Calculated properties

According to HSE06, MnAg$_{3}$Cl$_{8}$ in C2/m has a computed minimum vertical gap between the valence and conduction bands of 0.97 eV.

According to r2SCAN+rVV10 shifted to the HSE06 gap, Bi$_{2}$AgSe$_{3}$Cl in P2$_{1}$/m has a refractive index at 589 nm in a direction 51° from the a axis of 4.00, an index of refraction for b-polarized light (589 nm) of 4.74 and a refractive index (589 nm, 37° from c) of 5.30.

At the r2SCAN+rVV10 level, AuLaSrTe$_{3}$ in Cmcm shows a formation enthalpy of -1.46 eV/atom.

At the r2SCAN level, Zn$_{5}$Ni$_{5}$La$_{2}$ in Pmmm shows a PDOS(E$_{F}$) of lanthanum 5d orbitals per eV per atom of La of 0.88, a PDOS(E$_{F}$) of lanthanum 4f orbitals per eV per atom of La of 0.087, a PDOS(E$_{F}$) of nickel 3d orbitals per eV per atom of Ni of 0.55 and a PDOS(E$_{F}$) of zinc 3d orbitals per eV per atom of Zn of 0.017.